Calculated properties

compound, space group, system, method, result
AlB2P2As, I-4m2, -, HSE06@PBE, calculated minimum direct band gap 1.420 eV
L12 Pt3Sn, Pm-3m, -, GGA-PBEsol, elastic constant C44 79.12 GPa; Poisson's ratio νH in the Hill approximation 0.364; longitudinal sound velocity vl (polycrystalline) 4.219 km/s; transverse wave speed cT in a polycrystalline solid 1.952 km/s; θD from the mean sound velocity 259.4 K
CaCN2 (calcium carbodiimide), R-3m, -, GGA-PBEsol, elastic constant C13 56.70 GPa; elastic constant C33 214.2 GPa; elastic constant C44 6.86 GPa; Poisson's ratio νH in the Hill approximation 0.378
TiSiO4 (titanium orthosilicate), F-43m, -, rigid-ion Morse (force field), bulk modulus K 109 GPa
Hf2TiC2N, P-3m1, -, SevenNet-l3i5 (machine-learned potential), volume per atom 12 A^3/atom
Heusler LuPd2In, Fm-3m, -, SCAN, average DOS within approximately ±0.2 eV of the Fermi level 0.427 states/eV per atom; average Fermi velocity 7.921 10⁵ m/s
B2AsSb, R3m, +1.5% uniaxial strain along [0001], GGA-PBEsol, elastic constant C13 32.81 GPa; elastic constant C33 271.7 GPa; elastic constant C44 88.69 GPa; strain energy Es 2.944 meV atom⁻¹; σ_uniaxial (tensile > 0) 4.046 GPa; Poisson's ratio νH in the Hill approximation 0.160
AuCu3-type ScIn3, Pm-3m, -, GGA-PBEsol, λe-ph 0.505; electronic mean free path at T = 300 K 8.300 nm